crystal & symmetry & case & method & remark & result \\
\hline
[Si(C₂O₄)₂(OH)₂]2- (solvent: water) & - & octahedral, singlet, ligand bound by 4 carboxyl O; ligand, in any protonation state: oxalate & ωB97M-V/SMD//B3LYP-D4 with 12 explicit outer waters & - & net intrinsic atomic orbital charge of the outer-sphere water molecules -0.42 e \\
low-density non-crystalline InGaZnO₄ (mass density 4.75 g/cm³) & - & Ga atom (neighbours O at 1.83, 1.85 and 1.85 Å; H at 1.71 Å; nearest metal In at 2.95 Å; 1.71 Å from the defect) at an O vacancy holding one H (charge +1; as H on metal; the missing O was bonded to 2 In, 1 Ga and 1 Zn; nearest metals Ga at 2.0 Å, In at 2.0 Å, In at 2.5 Å, Zn at 2.8 Å and Zn at 3.5 Å) & HSE06 on r2SCAN geometries & such values missed their lab check; a learned potential made the glass & nuclear quadrupole coupling constant C_Q of ⁷¹Ga 17.9 MHz; asymmetry parameter η of the electric field gradient tensor 0.31 \\
the reaction RhH(PF3)4* → RhH(PF3)3* + PF3* on Rh(111) & - & - & RPBE//rev-vdW-DF2 & an adsorbed state has a lower form, perhaps behind a barrier; no saddle was found on the path; the reactant is unbound in this method, so this means little & maximum energy along the proposed reaction path, relative to the adsorbed reactant 0.00 eV \\
α-alumina & #167 & C at an interstitial site, charge +1, spin 1/2, about C1 symmetry, nucleus: O with 4 Al at 1.86 to 2.00 Å, 2.4 Å from the atom with the most spin & r2SCAN on HSE06 geometries & this charge is never the stable one & ¹⁷O nuclear quadrupole coupling e²Qq/h 2.75 MHz; Voronoi atomic spin population ρ 0.051 electrons \\